Simulation summary

1. O vacancy with 2 added H atoms near the amorphous HfO₂/amorphous InGaZn₄O₇ interface, 1.0 Å into the amorphous HfO2 from interface 1: HSE06 (remark: one site in one model; one charge is only metastable; the passivant doesn't stay bonded at the defect; the defect moves or rebonds away from this site; a nearby site is lower; a lower state of another sort isn't counted; its depth differs with its charge; this method missed its lab check) +4/+2 CTL referenced to the VBM of amorphous InGaZn₄O₇ 3.53 eV
2. V_O near the a-Al₂O₃/a-InGaZn₄O₇ interface, 1.4 Å into the amorphous InGaZn4O7 from interface 2, at a site bonded to 2 In + 2 Zn: HISS (remark: one site in one model; the glass itself may hold the carrier; not converged with the cell's size; a lower structure may be missing; the same calculation in HSE06 missed its lab check) +2/0 CTL referenced to the VBM of amorphous InGaZn₄O₇ 2.96 eV